Q: What does SOGGA give for Si substituting for Ga in Y2GaTe (space group C2/c) (1 in 10) (remark: doubtful: it includes the strain energy of another functional's geometry)?
A: The energy of substitution is -0.5 eV.

Q: What does DFT (PBEsol) give for zirconium niobium aluminum carbide (ZrNbAlC) (space group P$\bar{3}$m1)?
A: The C33 is 263.0 GPa, the C44 is 118.4 GPa, the VRH Poisson's ratio is 0.213, the aggregate compressional wave velocity V$_{P}$ is 7.119 km/s, the v$_{t}$ (polycrystal) is 4.297 km/s and the Debye temperature (elastic) is 565.9 K.

Task: estimate the HISS result for the (110) surface plane of lithium yttrium sulfide (LiYS$_{2}$) (space group I4$_{1}$/amd) (9.5 Å film).
Answer: CBM depth below vacuum 2.6 eV

Task: estimate the HSE03 result for Hf3Zr6N (space group Cmc21).
Answer: computed electronic band gap 0.0 eV

Q: What does DFT (r2SCAN) give for molybdenum ruthenium nitride (Mo$_{7}$RuN$_{8}$) (space group P3m1)?
A: The density of electronic states g(E) within roughly 0.4 eV on either side of the Fermi level is 0.354 states/eV per atom.

Q: What does DFT (PBEsol) give for intermetallic CaMgAl (space group P$\bar{6}$2m) (remark: doubtful)?
A: The density of electronic states g(E) within roughly 0.2 eV on either side of the Fermi level is 0.572 states/eV per atom.

Task: estimate the vdW-DF3-opt1 result for the (001) surface of WIr8 (space group I4/mmm) (5.8 Å film).
Answer: workfunction 5.5 eV

Q: What does hybrid DFT (HSE06) give for a Sc$_{5}$AsSe$_{5}$(010) slab (space group C2/m) (8.1 Å film)?
A: The workfunction is 3.4 eV.

Task: estimate the PBEsol+DMFT result for the (111) surface plane of potassium vanadium bromide (K$_{2}$VBr$_{6}$) (space group Fm$\bar{3}$m) (5.9 Å film).
Answer: largest paramagnetic-state d-shell local moment at long times 1.117 Bohr magnetons and largest unscreened (instantaneous) d-shell local moment 1.740 Bohr magnetons

Task: estimate the WC result for an Al$_{4}$InPSb$_{4}$(100) slab (space group I$\bar{4}$) (19.2 Å film).
Answer: computed electronic band gap 0.7 eV

Task: estimate the DFT (LDA) result for an intermetallic TiNi$_{3}$Zn$_{2}$(110) slab (space group P4/mmm) (7.7 Å film).
Answer: workfunction 4.0 eV

Task: estimate the DFT (r2SCAN) result for the (100) surface of YAu (space group Cmcm) (11.1 Å film).
Answer: surface energy γ 1.2 J/m^2

Task: estimate the hybrid DFT (HSE06) result for the (110) surface plane of yttrium scandium nitride (YScN$_{2}$) (space group I4$_{1}$/amd) (9.9 Å film).
Answer: VBM depth below vacuum 3.6 eV

Q: What does hybrid DFT (HSE06) give for Al substituting for Co (site 2 of 3) in Ti6MoCo5 (space group C2/m) (1 in 15)?
A: The spin polarisation in the vicinity of the Fermi level is 52.91 % and the largest on-site spin moment is 1.766 Bohr magnetons.

Q: What does mBEEF give for the (111) surface of Ni6In2C (space group Fm-3m) (17.3 Å film)?
A: The density of electronic states g(E) within roughly 0.2 eV on either side of the Fermi level is 0.588 states/eV per atom.

Q: What does DFT (PBEsol) give for the neutral Te vacancy (site 1 of 2) in Sc$_{4}$SbTe$_{3}$ (space group I4/mmm) (32-atom cell, from the pure elements)?
A: The defect formation enthalpy ΔH$_{f}$ is 3.5 eV.

Q: What does HISS give for the (11$\bar{2}$0) surface plane of nickel platinum oxide (NiPtO$_{3}$) (space group R$\bar{3}$) (7.7 Å film) (remark: not the ground state)?
A: The largest on-site spin moment is 1.707 Bohr magnetons.

Task: estimate the MACE-MPA-0 (machine-learned potential) result for an intermetallic YCu$_{2}$Zn(100) slab (space group Pnma) (6.8 Å film).
Answer: surface energy γ 1.2 J/m^2

Q: What does MACE-MPA-0 (machine-learned potential) give for neutral Fe on the Ni site in intermetallic MnFeCoNi (space group I$\bar{4}$m2) (32-atom cell, from the pure elements)?
A: The defect formation enthalpy ΔH$_{f}$ is 0.2 eV.

Task: estimate the DFT (r2SCAN) result for a neutral C vacancy (next to 4 Hf and 2 Ti) in HfTi4C5 (space group I4/mmm) (50-atom cell).
Answer: density of electronic states g(E) within roughly 0.4 eV on either side of the Fermi level 0.147 states/eV per atom

Q: What does r2SCAN+D3(BJ)-ATM give for the (100) surface of MgLaNO (space group Pca21) (14.2 Å film)?
A: The VBM depth below vacuum is 3.5 eV.

Q: What does LDA (VWN) give for Fe3Pt4Cu (space group P4/mmm)?
A: The density of electronic states g(E) within roughly 0.4 eV on either side of the Fermi level is 0.846 states/eV per atom, the spin polarisation in the vicinity of the Fermi level is -14.33 % and the largest on-site spin moment is 2.800 Bohr magnetons.

Task: estimate the DFT (PBEsol) result for a Cl substitutional on S in Cu$_{2}$CaGeS$_{4}$ (space group I$\bar{4}$2m) (1 in 16).
Answer: net spin magnetization integrated over the cell 0.929 Bohr magnetons and largest on-site spin moment 0.137 Bohr magnetons

Task: estimate the PET-OMAD-S (machine-learned potential) result for a Nb substitutional on Mo in bismuth molybdenum oxide (Bi$_{2}$MoO$_{6}$) (space group P4$_{2}$/mnm) (1 in 4).
Answer: energy of substitution -1.8 eV